DFT results

calcium fluoride (CaF2) (Pmc21) by DFT-PBEsol -> E_form -3.78 eV per atom [measured: CaF2 (fluorite, Fm-3m): formation enthalpy = -1228 kJ/mol (298.15 K)]
ordered Hf0.75Ti0.25O2 (C222) by DFT-PBE -> E_form -3.43 eV per atom